When an N atom (bonded to C and Ta) of intact adsorbed Ta(NtBu)(NEt2)3 on bare β-Si3N4(0001) (coverage 0.67 per nm²) is calculated with r2SCAN ΔSCF on r2SCAN+rVV10 geometries (remark: its lab check passed, but had no case like this; the surface is metastable, as it has a lower form), the core-level N 1s binding energy (from the vacuum level of the adsorbate-free surface, calibrated to one measured line) is 403.04 eV, the core-level N 1s binding-energy shift (relative to the substrate's own line) is 0.40 eV, the initial-state part of the N 1s shift (relative to the substrate's own line) is 0.89 eV and the final-state (screening) part of the N 1s shift (relative to the substrate's own line) is -0.49 eV.
We ran r2SCAN with half a core hole on an O atom (of a hydroxyl; neighbours Zn at 2.08 Å (which has 4 O), In at 2.15 Å (6 O), In at 2.32 Å (6 O); H at 0.999 Å; 1.0 Å from the defect) at interstitial H (charge +1; as a hydroxyl; nearest metals In at 2.5 Å, Zn at 2.5 Å, Zn at 2.8 Å, In at 2.9 Å and In at 3.0 Å) in amorphous In-Ga-Zn oxide (In:Ga:Zn = 3:2:1) (remark: such values missed their lab check; a learned potential made the glass) and found that its shift of the onset of the O K-edge absorption (relative to the same atom without the defect) is 1.75 eV and its shift of the centroid of the O K-edge absorption (relative to the same atom without the defect) is 1.46 eV.
When the reaction CH3* + H* → CH4(g) (recombinative desorption) at two bonded surface atoms (In-CH3 and P-H) on otherwise bare InP(110) (1.47 nm² cell) is calculated with rev-vdW-DF2//r2SCAN+rVV10 (remark: not checked against measurements), the reaction energy (to the separated products) is -0.16 eV, the reaction energy (to the adsorbed products, before desorption) is -0.33 eV and the desorption energy of the gaseous product is 0.16 eV.
We ran r2SCAN+rVV10 on one He atom in amorphous La2O3 (remark: not checked against measurements; a learned potential made the glass; in some cells counted from a lower form of the glass, or a structure isn't fully relaxed) and found that its solution energy at the lowest site (from the free gas, negative if bound, median over 5 cells) is 0.12 eV and its solution energy at the lowest site with zero-point energy (from the free gas, negative if bound, median over 5 cells) is 0.16 eV.
When the reaction Si-O + NH3 → Si-NH2 + H-O of one molecule with one Si-O bond in amorphous Y2Si2O7 (lowest found in a search over such bonds) is calculated with r2SCAN on r2SCAN+rVV10 geometries (remark: barely checked against measurements; a learned potential made the glass; probably about 0.2 eV too low, to judge by coupled cluster on molecules; the search is unsure in glasses with a metal; the attacked bond doesn't fully break), the transition-state energy (relative to the free gas and the empty glass) is 0.69 eV.
We ran r2SCAN meta-GGA on an O atom (bonded to 2 In, 1 Ga and 1 Zn; to 2 In and 1 Ga without the defect; 2.66 Å from the defect) at interstitial H (charge -1; as H on metal; nearest metals In at 1.8 Å, In at 3.0 Å, Ga at 3.1 Å, Ga at 3.2 Å and Ga at 3.2 Å) in amorphous In-Ga-Zn oxide (In:Ga:Zn = 1:4:1) (remark: not checked against measurements; a learned potential made the glass; usually not the lowest form at this charge; includes a lasting rearrangement of the glass; without the cell's charged background, about 0.2 eV higher per unit of positive charge; with the core hole its sign may differ) and found that its initial-state O 1s binding-energy shift (relative to its element's mean in the defect-free film) is -0.01 eV and its initial-state O 1s binding-energy shift (relative to the same atom without the defect) is 0.30 eV.
When an O atom (bonded to 3 In; 2.56 Å from the defect) at an O vacancy with one H 3.1 Å away (charge -1; as H on metal; the missing O was bonded to 3 In; the metals nearest to the vacant site are In at 1.5 Å, In at 2.1 Å, In at 2.4 Å, Zn at 2.4 Å and In at 3.6 Å) in In-Zn-O in the amorphous phase (In:Zn at. ratio 2:1) is calculated with LAK on r2SCAN geometries (remark: such values missed their lab check; a learned potential made the glass; it may ionize in a larger cell; metals trap two of the electrons, and in HSE06 such forms are almost never as stable as charge +1; includes a lasting rearrangement of the glass), the quadrupole coupling C_Q of ¹⁷O is 5.19 MHz.
We ran r2SCAN+rVV10 on wurtzite AlN with C and O substituting for 2.08% and 2.08% of the anions, respectively (stress-free, Al48CN46O cell, uniform polarization reversal through the layered hexagonal structure) and found that its mean travel of the anions relative to the cations is 1.135 Å and its effective charge of an anion over its travel is -2.97 e.